Calculated properties

WSi2 (I4/mmm) (C11b, uniaxial tension along [100] superimposed on a constant 8 GPa hydrostatic pressure, remaining stresses relaxed, stress and strain zeroed at the hydrostatic state) was studied in DFT (r2SCAN), where its minimum phonon frequency over q-points commensurate with a small supercell at a tensile strain of 10% (excluding acoustic modes at Γ, imaginary given as negative) equals 2.93 THz and its minimum phonon frequency over q-points commensurate with a small supercell at a tensile strain of 12.5% (excluding acoustic modes at Γ, imaginary given as negative) equals 1.73 THz.